PBEsol predicts that Pd2PtCdIn2 (Pmc21) has a net moment of 0.00 μB/atom.
r2SCAN predicts that Hf2TiIr3Bi2Sb (I-4m2, no. 119) has a net moment of 0.00 μB/atom.
r2SCAN gives Cs2WO3S (P-3, no. 147) a net moment of 0.00 μB/atom.
r2SCAN+rVV10 gives PbCuCrS3 (Cmcm, no. 63) a net moment of 0.50 μB/atom.
r2SCAN predicts that BaPd2Al2 (P4/nmm, no. 129) has a net moment of 0.00 μB/atom.
r2SCAN predicts that TlAu3Ga2O6 (P6_3/mcm, no. 193) has a net moment of 0.00 μB/atom.
HSE06 gives K2BiNbO6 (Fm-3m) a net moment of 0.00 μB/atom.
HSEsol gives CsCuZnTiSe4 (Ama2, no. 40) a net moment of 0.00 μB/atom.